Calculated properties

Task: estimate the r²SCAN+D3(BJ)-ATM result for Sn_{Ge} in Sc2V2Ge2N [No. 139] (sublattice concentration 1/10) (remark: doubtful: the cells may differ in a second way, such as a distortion that only some of them made, so their differences needn't come from the stated change).
Answer: density of states within about 0.4 eV of the Fermi level 0.592 states/eV per atom

Q: What does r²SCAN+rVV10 give for Mn substituting for Cu in Ti3Ru2Cu [P4/mmm] (1 in 4)?
A: The density of states within about 0.4 eV of the Fermi level is 0.562 states/eV per atom.

Q: What does GAM give for AgAu2InSb2 [No. 115]?
A: The density of states within about 0.4 eV of the Fermi level is 0.371 states/eV per atom.

Task: estimate the HISS result for a neutral Ag-on-Y antisite (site 2 of 3) in CaY3Ag4 [P4/mmm] (32-atom cell).
Answer: density of states within about 0.4 eV of the Fermi level 0.560 states/eV per atom

Task: estimate the DFT-PBEsol result for a neutral In-on-La antisite in La3RhIn3Si2 [P31m] (27-atom cell) (remark: doubtful: the average over energy may be far from the value at the Fermi level itself, and can even change the other way).
Answer: density of states within about 0.4 eV of the Fermi level 0.456 states/eV per atom

Q: What does hybrid DFT (HSE06) give for a neutral O vacancy (next to 1 Ru) in Sr4RuFeO8 [Cmmm] (28-atom cell)?
A: The density of states within about 0.4 eV of the Fermi level is 0.014 states/eV per atom, the net spin moment of the cell is 16 μB and the largest spin moment on one atom is 4.092 μB.

Task: estimate the DFT (r2SCAN) result for a neutral Zr vacancy (site 1 of 2) in Zr3Ti2N5 [I4/mmm] (50-atom cell).
Answer: density of states within about 0.4 eV of the Fermi level 0.347 states/eV per atom

Q: What does DFT-PBEsol give for In_{Pd} (next to 6 Pd and 8 Sc) in Sc4RhPd3 [No. 123] (sublattice concentration 1/12)?
A: The density of states within about 0.4 eV of the Fermi level is 0.695 states/eV per atom.

Q: What does r²SCAN+SOC give for ZrSi2 [No. 15]?
A: The density of states within about 0.4 eV of the Fermi level is 0.246 states/eV per atom.

Q: What does r²SCAN+rVV10 give for Bi_{Si} in Hf3Si2 [No. 127] (sublattice concentration 1/12)?
A: The density of states within about 0.4 eV of the Fermi level is 0.583 states/eV per atom.

Task: estimate the WC result for neutral V_{Ti} in TiRu4Al3 [No. 139] (calculated in a cell of 32 atoms).
Answer: density of states within about 0.4 eV of the Fermi level 0.854 states/eV per atom

Task: estimate the HISS result for CaCu2O3 [No. 59] (remark: doubtful: the average over energy may be far from the value at the Fermi level itself, and can even change the other way).
Answer: density of states within about 0.4 eV of the Fermi level 0.168 states/eV per atom

Q: What does hybrid DFT (HSE06) give for Mg3Ag3Sn [P63/m]?
A: The density of states within about 0.4 eV of the Fermi level is 0.233 states/eV per atom.

Q: What does hybrid DFT (HSE06) give for neutral V_{Pd} (site 1 of 4) in HfPd9Sn2 [No. 123] (calculated in a cell of 24 atoms)?
A: The density of states within about 0.4 eV of the Fermi level is 0.195 states/eV per atom.

Task: estimate the DFT (r2SCAN) result for neutral Co_{Mo} in Mo2CoNi [No. 123] (calculated in a cell of 32 atoms).
Answer: density of states within about 0.4 eV of the Fermi level 0.754 states/eV per atom, spin polarisation near the Fermi level 13.40 %, net spin moment of the cell 9.078 μB and largest spin moment on one atom 1.739 μB

Q: What does rVV10 give for WSnS2Te2 [Cm]?
A: The density of states within about 0.4 eV of the Fermi level is 0.478 states/eV per atom.

Task: estimate the DFT-PBEsol result for In3GaSb4 [Pm-3m].
Answer: density of states within about 0.4 eV of the Fermi level 0.571 states/eV per atom

Q: What does DFT (r2SCAN) give for neutral vanadium on the Ti site in TiV7 [No. 166] (calculated in a cell of 32 atoms)?
A: The density of states within about 0.4 eV of the Fermi level is 1.638 states/eV per atom.

Q: What does DFT (r2SCAN) give for neutral Ga_{Hf} in Sc2HfGa5 [No. 107] (calculated in a cell of 64 atoms)?
A: The density of states within about 0.4 eV of the Fermi level is 0.432 states/eV per atom.

Task: estimate the DFT-PBEsol result for a neutral Sb-on-Ti antisite in TiNb2Sb [P42/mmc] (32-atom cell).
Answer: density of states within about 0.4 eV of the Fermi level 0.873 states/eV per atom

Task: estimate the OFR2 result for Sn_{Mg} in MgAu3Cu [No. 15] (sublattice concentration 1/6).
Answer: density of states within about 0.4 eV of the Fermi level 0.288 states/eV per atom

Task: estimate the DFT (r2SCAN) result for Ge substituting for Sb in LaRhNiSnSb [Cmme] (1 in 6).
Answer: density of states within about 0.4 eV of the Fermi level 0.556 states/eV per atom

Task: estimate the DFT (LDA) result for neutral V_{Au} (12-fold site) in CaAu10Cu2 [No. 2] (calculated in a cell of 26 atoms).
Answer: density of states within about 0.4 eV of the Fermi level 0.282 states/eV per atom

Task: estimate the r²SCAN+SOC result for neutral v_{V} in V6WSi [No. 200] (calculated in a cell of 32 atoms).
Answer: density of states within about 0.4 eV of the Fermi level 0.955 states/eV per atom